First-principles data

Within r2SCAN meta-GGA, CGaTi2 (space group R3m) is found to have a cell parameter a of 3.059 Å, a c lattice constant of 20.20 Å, a density ρ of 5.402 g/cc, an average nearest-neighbour interatomic distance of 2.284 Å and a minimum interatomic distance of 2.091 Å.